DFT results

When the (10-2) surface of CuNb2O6 (C2/c) is calculated with r2SCAN, the specific surface energy is 0.58 J m⁻².